DFT results

When PdTi7Ge4 in P-3m1 is calculated with PBEsol, the crystallographic density D_x is 6.656 g/cm^3, the mean distance to the closest neighbouring atom is 2.593 Å, the lattice parameter a is 4.475 Å, the lattice parameter c is 10.53 Å and the Ti-site bond distance averaged over the first neighbor shell is 2.811 Å. We ran r²SCAN on Co2Ni9As in P4/mmm (-2.4% biaxial strain in the (001) plane, other dimensions held) and found that its total magnetic moment per atom is 0.7 Bohr magnetons per atom. We ran PET-OMat-S (machine-learned potential) on Sn3Pb3S2Se4 in P-3m1, no. 164 and found that its bulk modulus K is 48 GPa. We ran r²SCAN on AlTlHg2Cl4 in Cm, no. 8 and found that its lattice parameter a is 6.236 Å, its cell length b is 13.33 Å, its lattice parameter c is 6.324 Å, its crystallographic density D_x is 4.946 g/cm^3, its mean distance to the closest neighbouring atom is 2.537 Å and its lattice parameter β (conventional cell) is 98.32 degrees. We ran r²SCAN on TiMoAlC in P-3m1 and found that its density of states N(E) averaged over approximately E_F ± 0.2 eV is 0.286 states/eV per atom. When Co4Sc5Sb in P4/mmm, no. 123 (ferromagnetic configuration) is calculated with PBEsol, the lattice parameter a is 3.077 Å, the lattice parameter c is 17.09 Å, the crystallographic density D_x is 5.978 g/cm^3 and the mean distance to the closest neighbouring atom is 2.700 Å. When ScCo2Ga in Cmcm is calculated with PBEsol, the bulk modulus K is 142 GPa. When H4NiNBr3 in P63, no. 173 is calculated with LAK, the total magnetic moment per atom is 0.2 Bohr magnetons per atom. We ran r²SCAN on InAlGaPdIr2Ta3 in Pm, no. 6 (under uniaxial strain of -0.75% in the [001] direction) and found that its d_max from In to its first coordination shell is 3.016 Å and its ⟨ε_⊥⟩ is 0.254 %. We ran r²SCAN on PbAlAg2La in P4/mmm, no. 123 and found that its volume is 24 A^3/atom. When C8H6Br4 in P-1, no. 2 (2 GPa) is calculated with HSE06+D3, the calculated minimum direct band gap is 4.204 eV. We ran r²SCAN on Pd6NbTa in P21/m, no. 11 (4 GPa) and found that its volume is 15 A^3/atom. We ran r2SCAN+rVV10 on Fe6NiCo in Cmmm, no. 65 (shear strain of +4.5% between the [010] and [100] directions) and found that its calculated band gap is 0.0 eV. We ran MACE-MPA-0 (machine-learned potential) on TlCuSe2 in P-4m2, no. 115 and found that its lowest optical phonon frequency at Γ (imaginary shown as negative) is 35.76 cm^-1. We ran r²SCAN on Al4OsLa in Pmma, no. 51 ((010) plane strained biaxially by -1.2%) (remark: doubtful) and found that its ΔE vs. the undeformed cell is 2.843 meV/atom. When Hf2MoCd in P4/mmm is calculated with PBEsol, the heat of formation is -0.1 eV per atom.